Computed values

Q: What does hybrid DFT (HSE06) give for YAlO3 perovskite?
A: The density is 5.373 g/cm³, the mean distance to the nearest neighbour is 1.970 Å, the lattice constant a is 5.328 Å, the lattice constant b is 7.360 Å, the lattice constant c is 5.166 Å and the mean distance from Al to its 6 nearest neighbours is 1.908 Å.
As measured, it has a density of 5.35 g/cm³ (orthorhombic perovskite) and a = 3.68 Å (perovskite, pseudocubic one-formula cell, on the paper's own axes).

Q: What does PET-OMAD-S (machine-learned potential) give for Lu3GeSe2 (Immm)?
A: The volume is 23 Å³ per atom.

Task: estimate the hybrid DFT (HSE06) result for Cd3HgS3Se (P3m1).
Answer: calculated smallest direct gap 1.292 eV

Task: estimate the SCAN result for ZrTiCo2Si2 (Imma) (remark: doubtful: it includes the strain energy of another functional's geometry).
Answer: formation energy -0.8 eV per atom

Q: What does hybrid DFT (HSE06) give for TiTa2W3 (Amm2)?
A: The calculated band gap is 0.0 eV.

Task: estimate the optB86b-vdW result for ordered Ga0.8Al0.2P (I-4) (remark: doubtful: it includes the strain energy of another functional's geometry).
Answer: formation energy -0.5 eV per atom

Task: estimate the SevenNet-0 (machine-learned potential) result for β-Co2As2O7 (C2/m) (at 5 GPa).
Answer: lowest optical phonon at the zone centre (negative if imaginary) -98.13 cm⁻¹

Q: What does revM06 give for TlGa2AlAs4 (I-42m)?
A: The calculated smallest direct gap is 2.401 eV.

Q: What does DFT (PBEsol) give for Ga4As3Bi (Amm2)?
A: The volume is 25 Å³ per atom.

Task: estimate the GAM result for Ti2V2Au (I4/mmm).
Answer: formation energy -0.1 eV per atom

Q: What does DFT (PBEsol) give for Hf2TiPt9 (P-3m1)?
A: The density of states within about 0.4 eV of the Fermi level is 0.454 states/eV per atom.

Q: What does AM05 give for KRbGeAs2 (Ima2) (remark: doubtful: it includes the strain energy of another functional's geometry)?
A: The energy of mixing from Rb2GeAs2 and K2GeAs2 in the Ibam structure is 2.861 meV/atom.